Simulation summary

[PBEsol+DMFT] VFe2C [#33]: maximum long-time d-shell magnetic moment in the paramagnetic phase = 0.420 μB, largest instantaneous d-electron local moment = 1.817 μB, m*/m_band = 1.497